Simulation summary

[r2SCAN] tetragonal KLa2MnS5 [I4/mcm, No. 140]: volume = 24.6 A^3/atom
[r2SCAN] monoclinic Y6Se11 [Pm, No. 6]: magnetization M = 0.00 μB/atom